Relaxed structures from a DFT study of these cases:
- bulk tetragonal (P42/nmc) Hf0.5Zr0.5O2; ordered alloy, clamped to the polar phase's lattice in its (100) plane, pseudocubic indices, fourfold axis in the plane along the polar phase's long axis
- bulk fcc Rh; stress-free
- a shorted capacitor of tetragonal (P42/nmc) Hf0.5Zr0.5O2 (100) between Rh(110) electrodes; 8 cation planes thick, ordered alloy, clamped to the polar phase's lattice, pseudocubic indices, fourfold axis in the plane along the polar phase's long axis, fcc Rh strained to fit the film, abrupt single-domain model

They can include metastable forms, forms that only their symmetry keeps from distorting, and reference structures, such as a clean host or a free molecule. Many lattices were held, and may come from another functional. Learned potentials proposed many of the starting structures, and made any amorphous part.

A periodic stack of film and electrode (24 Hf, 96 O, 56 Rh and 24 Zr atoms), relaxed in r2SCAN+rVV10 with its third lattice vector free:
200
Lattice="5.2453 0 0 0.0046 15.1053 0 1.5166 2.7251 31.2205" pbc="T T T"
Zr 2.629 12.386 0.043
Hf 0.019 10.236 0.093
Hf 0.446 14.981 0.098
O 2.352 3.966 0.676
O 4.969 3.592 0.819
O 4.376 6.217 0.755
O 1.662 1.301 0.893
O 1.701 8.837 1.039
O 4.374 13.786 1.174
O 4.29 1.267 1.334
O 1.719 6.254 1.291
O 1.208 11.341 1.44
O 3.849 11.282 1.425
O 4.298 8.79 1.463
O 1.686 13.805 1.543
Hf 0.412 7.475 2.248
Zr 3.143 5.107 2.335
Hf 0.478 2.329 2.419
Zr 3.033 15.131 2.363
Zr 2.725 10.013 2.581
Hf 5.344 12.58 2.639
O 1.628 3.811 3.323
O 4.269 3.661 3.41
O 4.665 6.176 3.442
O 1.993 1.31 3.536
O 2.06 6.22 3.746
O 1.134 8.727 3.69
O 4.656 1.19 3.804
O 3.726 13.857 3.845
O 3.747 8.879 3.938
O 1.647 11.212 3.917
O 4.279 11.367 3.924
O 1.058 13.706 4.052
Hf 0.515 4.894 4.73
Zr 3.134 2.577 4.784
Hf 5.305 9.959 5.017
Zr 2.731 7.598 5.113
Zr 2.613 12.576 5.11
Hf 5.271 14.948 5.238
O 4.748 3.589 5.936
O 2.103 3.92 5.866
O 1.161 1.193 6.241
O 1.153 6.256 6.182
O 3.832 6.269 6.19
O 3.772 1.24 6.279
O 1.568 8.78 6.288
O 4.227 8.813 6.381
O 0.983 11.242 6.389
O 3.617 11.339 6.422
O 1.493 13.74 6.549
O 4.114 13.832 6.5
Hf 5.266 2.345 7.537
Zr 2.679 5.119 7.468
Hf 5.274 7.422 7.457
Zr 2.598 15.178 7.548
Zr 2.533 10.103 7.637
Hf 5.154 12.423 7.635
O 3.75 3.679 8.541
O 1.104 3.819 8.488
O 1.506 1.308 8.746
O 4.179 6.224 8.712
O 1.552 6.303 8.715
O 4.149 1.183 8.845
O 0.9 8.769 8.79
O 3.539 8.799 8.864
O 1.384 11.276 8.93
O 4.016 11.311 8.916
O 0.562 13.696 9.126
O 3.179 13.96 9.141
Zr 2.619 2.573 9.919
Hf 5.242 4.898 9.901
Hf 5.051 9.945 10.048
Zr 2.449 7.599 10.093
Zr 2.163 12.647 10.284
Hf 4.775 14.941 10.329
O 1.546 3.873 11.01
O 4.208 3.647 11.106
O 0.82 6.275 11.226
O 3.486 6.261 11.266
O 1.345 8.787 11.324
O 3.977 8.783 11.342
O 0.64 1.19 11.358
O 3.295 1.242 11.391
O 0.65 11.229 11.473
O 3.278 11.348 11.456
O 1.006 13.741 11.678
O 3.658 13.845 11.7
Zr 2.343 5.065 12.473
Hf 4.973 7.444 12.498
Hf 4.747 2.355 12.707
Zr 2.223 10.125 12.727
Hf 4.751 12.406 12.709
Zr 2.115 15.202 12.673
O 3.057 3.48 13.439
O 1.029 1.343 13.796
O 5.792 3.781 13.821
O 3.875 6.186 13.764
O 1.256 6.264 13.777
O 0.755 8.744 13.792
O 3.404 8.737 13.839
O 3.656 11.221 13.949
O 1.04 11.296 14.037
O 3.634 16.277 14.041
O 5.185 13.67 14.319
O 2.546 13.982 14.334
Hf 4.833 9.938 15.023
Zr 2.036 2.583 15.081
Hf 4.989 5.132 15.121
Zr 2.293 7.544 15.073
Hf 4.137 14.924 15.492
Zr 1.432 12.731 15.573
O 3.709 3.7 15.834
O 5.611 16.297 16.227
O 3.53 6.234 16.308
O 0.896 6.415 16.251
O 1.089 8.873 16.28
O 5.029 11.496 16.341
O 3.695 8.86 16.406
O 0.991 3.854 16.535
O 2.863 13.895 16.821
O 3.011 16.469 16.756
O 2.339 11.449 16.95
O 5.469 13.879 16.983
Hf 4.582 2.664 17.37
Hf 4.941 7.556 17.558
Zr 2.231 5.367 17.78
Hf 3.998 12.436 17.802
Zr 2.305 9.581 17.886
Zr 1.517 15.29 17.878
O 3.29 3.802 18.498
O 3.051 7.373 18.47
O 5.991 1.894 18.626
O 5.696 5.913 18.581
O 3.893 10.633 18.692
O 5.856 8.867 18.786
Rh 3.266 14.057 20.221
Rh 5.889 14.032 20.261
Rh 3.255 2.814 20.363
Rh 5.872 2.761 20.438
Rh 3.189 6.575 20.449
Rh 5.876 10.159 20.422
Rh 5.814 6.509 20.53
Rh 3.273 10.222 20.544
Rh 1.946 12.192 21.58
Rh 1.942 15.938 21.595
Rh 4.566 15.913 21.568
Rh 1.916 4.628 21.711
Rh 4.533 4.634 21.723
Rh 4.568 12.169 21.655
Rh 1.912 8.383 21.79
Rh 4.542 8.38 21.826
Rh 3.239 2.735 22.986
Rh 5.858 2.729 23.019
Rh 3.254 14.072 22.971
Rh 5.879 14.061 22.984
Rh 3.222 6.498 23.081
Rh 5.847 6.487 23.123
Rh 3.237 10.286 23.093
Rh 5.871 10.286 23.059
Rh 1.932 12.175 24.345
Rh 1.934 15.967 24.343
Rh 4.554 15.96 24.335
Rh 4.55 4.596 24.448
Rh 4.554 12.174 24.372
Rh 1.929 4.602 24.452
Rh 1.924 8.39 24.48
Rh 4.548 8.389 24.497
Rh 3.256 14.062 25.709
Rh 5.877 14.079 25.706
Rh 3.239 2.728 25.799
Rh 5.866 2.736 25.769
Rh 3.232 6.478 25.818
Rh 3.249 10.275 25.794
Rh 5.863 10.282 25.8
Rh 5.854 6.497 25.851
Rh 1.933 12.183 27.047
Rh 4.563 12.188 27.075
Rh 1.942 15.936 27.056
Rh 4.561 15.947 27.053
Rh 1.919 4.644 27.238
Rh 4.55 4.62 27.202
Rh 1.931 8.383 27.194
Rh 4.547 8.351 27.25
Rh 3.247 14.041 28.303
Rh 5.868 14.091 28.306
Rh 3.239 2.632 28.415
Rh 5.863 2.687 28.355
Rh 3.233 10.316 28.363
Rh 5.872 10.377 28.415
Rh 3.234 6.467 28.582
Rh 5.864 6.523 28.629
O 3.085 9.444 30.148
O 5.762 3.467 30.193
O 5.971 11.466 30.162
O 3.306 16.692 30.216
O 3.228 13.57 30.291
O 5.877 14.508 30.305
Zr 5.03 5.291 30.934
Hf 2.333 7.709 30.984
Zr 4.59 10.362 31.164
